We ran GGA-PBEsol on LaAgZnSb2 (P3m1) and found that its theoretical band gap is 0.00 eV.
When SrBaSSe (R3m) is calculated with GGA-PBEsol, the theoretical band gap is 1.95 eV.